| formula | case | method | remark | result |
|---|---|---|---|---|
| amorphous HfO2 with 6.7×10¹⁴ OH/cm² | reaction C4H11O3Si* + H* → C4H10 + H2O3Si* at a full inhibitor layer of butyltrihydroxysilane (bound by Si(nBu)(OH)3 + OH* → SiC4H11O3* + H2O; 4.2 per nm²), in-plane cell area 1.19 nm² | optB88-vdW//r2SCAN+rVV10 | r2SCAN+rVV10 missed its lab check on layers' densities and losses; one patch of a glass that a learned potential made; other bonds change too | ΔE_rxn (adsorbed products) 0.09 eV; ΔE_rxn to the separated products 0.50 eV; by-product desorption energy 0.42 eV |
| bare TiN(100) | reaction GaMe3 → GaMe2* + Me* (GaMe3 = trimethylgallium) at a full inhibitor layer of butanethiol (bound by BuSH → C4H9S* + ½ H2; 5.6 per nm²), less one molecule per cell,, 1.78 nm² cell | optB88-vdW//r2SCAN+rVV10 | not checked against measurements; from a constrained structure, not a true saddle; the inhibitors move aside, over an unknown barrier; the reference layer relaxed to a lower form | ETS − E(separated reactants) 0.76 eV; Ea from the adsorbed state 1.30 eV; shift of the transition-state energy by the inhibitor, inhibited less uninhibited surface, each at its best site 0.83 eV |
| bare W(110) | tricarbonyl(trimethylenemethane)ruthenium adsorbed on a full inhibitor layer of aniline (bound by aniline → C6H6N* + ½ H2; 2.7 per nm²), 1.48 nm² cell | transition-state theory on r2SCAN+rVV10 | not checked against measurements; with estimated vibrations | Ea(molecular desorption, 250 °C) in the Arrhenius rate law 0.61 eV; log10 of the pre-exponential factor for molecular desorption in s⁻¹ at 250 °C 17.6; log10 of the rate coefficient for molecular desorption in s⁻¹ at 150 °C 10.3; log10 of the rate coefficient for molecular desorption in s⁻¹ at 250 °C 11.7; log10 of the rate coefficient for molecular desorption in s⁻¹ at 350 °C 12.6 |
| bare Ru(10-10) | MoOCl4 adsorbed, 0.92 nm² cell | r2SCAN+rVV10 | a bond of the adsorbed molecule is much longer than in the gas; r2SCAN+rVV10's magnetism here may be an artefact | change in the cell's dipole moment on adsorption (positive if its positive end points outward) -0.53 e Å; adsorbate-induced work function shift 1.05 eV; adsorption-energy ZPE correction 0.00 eV; harmonic adsorption entropy at 250 °C and 1 bar -195 J/(mol K) |
| amorphous SiO2 with 4.1 OH per nm² | dicarbonyl(cyclopentadienyl)cobalt adsorbed on a full inhibitor layer of bis(dimethylamino)dimethylsilane (bound by SiMe2(NMe2)2 + H* → SiC4H12N* + C2H7N; 2.1 per nm²), less one molecule per cell,, 1.45 nm² cell, gas at 10 Pa | transition-state theory on rev-vdW-DF2//r2SCAN+rVV10 | not checked against measurements; one patch of a glass that a learned potential made; the reference layer relaxed to a lower form; the slab has a lower form; with estimated vibrations | base-10 logarithm of the equilibrium fractional coverage of the intact adsorbate at 250 °C, without reactions -8.3 |
| bare Cu(110) surface | reaction Hf(NMe2)4 → C8H23HfN4* + H* (by C-H scission; Hf(NMe2)4 = tetrakis(dimethylamido)hafnium) at a full inhibitor layer of aniline (bound by aniline → C6H6N* + ½ H2; 3.7 per nm²), cell footprint 1.08 nm², gas pressure set to 10 Pa | transition-state theory on r2SCAN+rVV10 | not checked against measurements; assumes that the H is carried off; with estimated vibrations | log10 of the site-normalised net rate (s⁻¹) at 150 °C, parallel reactions not considered -10.9; log10 of the site-normalised net rate (s⁻¹) at 250 °C, parallel reactions not considered -9.9; log10 of the site-normalised net rate (s⁻¹) at 350 °C, parallel reactions not considered -9.1 |